DFT results

| Crystal | Space group | System | Functional | Result |
|---|---|---|---|---|
| rhodium aluminide (RhAl) | #221 | hydrogen atoms inserted at random interstitial positions, N_defects/N_sites = 2.8/100 | PBEsol | closest H···H contact 2.12 angstrom; d_min(H–Al) 2.12 angstrom; d_min(H–Rh) 1.64 angstrom; closest Al···Al contact 2.91 angstrom; d_min(Al–Rh) 2.45 angstrom; closest Rh···Rh contact 2.84 angstrom |
| Cu | Fm-3m | randomly placed interstitial H atoms, 12.0 per 100 lattice sites | PBEsol | closest H···H contact 2.52 angstrom; d_min(H–Cu) 1.78 angstrom; closest Cu···Cu contact 2.45 angstrom |